DFT results

Calculations on Zr4Co2NiZn [R-3m] with SevenNet-l3i5 (machine-learned potential) (remark: without LO-TO splitting) yield a highest Γ-point phonon frequency of 168 cm^-1.
Calculations on MgZnSn [P6_3/mmc] with HSE06 hybrid DFT yield a formation enthalpy of 0.0 eV/atom.
Calculations on Mg7S2Se2Te3 [R3m] (under biaxial strain of -2.25% in the (11-20) plane) with HSE06 hybrid DFT yield a lattice parameter along the a axis of 4.241 angstrom, a unit-cell parameter c of 72.42 angstrom, a ρ of 3.349 g/cm3, a nearest-neighbor distance averaged over all atoms of 2.550 angstrom, a shortest Se–neighbor distance in the first coordination shell of 2.544 angstrom and a distance from Se to its farthest first-shell neighbor of 2.596 angstrom.
With HSE12s, we obtain for TaNbS4 [P-3m1] a calculated E_g of 0.0 eV.
With DD-r2SCANH, we obtain for C4H10Se [P2_1] a calculated E_g of 6.4 eV.
With DFT (PBEsol), we obtain for Pb4CdTe5 [C2/m] (at 6 GPa) a calculated E_g of 0.0 eV.
Calculations on Zr4TiC2Se [P-6m2] with DFT (PBEsol) (remark: without LO-TO splitting) yield a highest Γ-point phonon frequency of 564 cm^-1.
With r2SCAN meta-GGA, we obtain for CO2 [Pbcn] (remark: doubtful: it includes the strain energy of another functional's geometry) a formation enthalpy of -1.3 eV/atom.